Calculated properties

Within CCSD(T)//ωB97X-D3(BJ), the gas-phase ion-pair formation e⁻ + Cu(OtBu) → Cu⁻ + OtBu⁺ (rearranged) + e⁻ (remark: not checked against measurements) is found to have a 0 K thermochemical threshold energy of 7.63 eV.